La4Rh3Zn (space group Pmm2) | r²SCAN | mean La Bader volume: 23.5 Å³ | mean Rh Bader volume: 26.7 Å³ | mean Zn Bader volume: 22.6 Å³
Al9 Ba3 Pd2 (space group No. 71) | r²SCAN | nearest-neighbour bond length d(Pd–Al): 2.55 angstrom | Al–Al nearest-neighbor distance: 2.70 angstrom | nearest-neighbour bond length d(Ba–Al): 3.44 angstrom | Ba–Ba nearest-neighbor distance: 3.76 angstrom
K2Na3GaBr6 (space group C2/m) | HSE | calculated smallest valence-to-conduction band separation at the same k-point: 4.27 eV | calculated band gap including spin-orbit coupling: 4.20 eV
Lu3 O7 Ta1 (space group No. 20) | r²SCAN | r²SCAN bandgap excluding SOC: 3.82 eV
LiTlPtF6 (space group P-31c) | r²SCAN | convex hull distance ΔE_hull: 30 meV atom⁻¹ | energy of cohesion: 3.70 eV/atom | theoretical density: 5.90 g/cc | spin-orbit-corrected formation energy per atom: -2.068 eV/atom
Ca6AgIn (space group I4/mmm) | r²SCAN | width of the hyperbolic frequency range: 0.00 eV | absorptive part ε_2 of the interband dielectric function averaged from 800 to 2500 nm: 28
Fe2 Mn1 V3 (space group No. 123) | r²SCAN | real part of the dielectric constant at a wavelength of 633 nm: 5.2 | ε″(633 nm): 18
Au1 Ca1 Sr1 Zn1 (space group No. 38) | r²SCAN | 450 nm reflectance: 50 % | 550 nm reflectance: 61 % | 633 nm reflectance: 70 % | 650 nm reflectance: 71 %